Calculated properties

1. diamond cubic Si [Fd-3m], Sb on Si's site next to interstitial C, charge +2, spin 1/2, about Cs symmetry, nucleus: Si with 4 Si at 2.29 to 2.36 Å, 3.39 Å from the atom with the most spin, mean of 2 alike: HSE06 (remark: the isotropic part lacks core polarization) ²⁹Si Fermi contact term -32.4 MHz, anisotropic ²⁹Si hyperfine constant b (A∥ = a + 2b) -5.71 MHz
2. β-Si3N4 [P6_3/m, No. 176], Ta interstitial defect (Ta_i), charge 0, spin 1/2, about S6 symmetry, nucleus: Si with 4 N at 1.72 to 1.74 Å, 4.55 Å from the atom with the most spin, mean of 6 alike: r²SCAN on HSE06 geometries (remark: the isotropic part lacks core polarization) ²⁹Si Fermi contact term 0.71 MHz, anisotropic ²⁹Si hyperfine constant b (A∥ = a + 2b) -0.18 MHz
3. 4H-SiC, defect pair of N incorporated on the C sublattice and a N interstitial defect (N_C–N_i), 4H polytype, charge +1, spin 1/2, on the quasi-cubic site of C, about Cs symmetry, nucleus: Si with 4 C at 1.80 to 1.88 Å, 1.8 Å from the atom with the most spin, mean of 2 alike: DD-PBE0 on HSE06 geometries (remark: the isotropic part lacks core polarization) ²⁹Si Fermi contact term 31.3 MHz, anisotropic ²⁹Si hyperfine constant b (A∥ = a + 2b) 0.81 MHz
4. α-quartz SiO2, vanadium incorporated on the Si sublattice, charge -1, spin 1, about C2 symmetry, nucleus: Si with 4 O at 1.58 to 1.63 Å, 3.16 Å from the atom with the most spin, mean of 2 alike, the higher in isotropic coupling's size of 2 such: PBEsol on HSE06 geometries (remark: the isotropic part lacks core polarization) ²⁹Si Fermi contact term -9.26 MHz, anisotropic ²⁹Si hyperfine constant b (A∥ = a + 2b) -0.78 MHz